First-principles data

α-Ga₂O₃, (0001) surface, 6.7 Å thick / HSE06@PBE / ionization energy: 8.50 eV